Simulation summary

With r²SCAN+U, we obtain for monoclinic Tl2Mn3F8 [C2/m] a bulk modulus B_0 of 38 GPa.
With r2SCAN, we obtain for orthorhombic ScAsS [Pnma] a bulk modulus B_0 of 96 GPa.
Calculations on Y2C2Te [C2/c] with r2SCAN yield a bulk modulus B_0 of 78 GPa.
Calculations on Mg3Cu4Al2 [C2/m] with r2SCAN yield a bulk modulus B_0 of 97 GPa.
With PBEsol, we obtain for milotaite (PdSbSe) a bulk modulus B_0 of 101 GPa.
Calculations on monoclinic Cu2TiTe3 [C2/m] with r2SCAN yield a bulk modulus B_0 of 46 GPa.
With r2SCAN, we obtain for monoclinic Y2MoO6 a bulk modulus B_0 of 126 GPa.
Calculations on triclinic Ni3Fe2(SeO3)6·2H2O [P-1] with r²SCAN+U yield a bulk modulus B_0 of 46 GPa.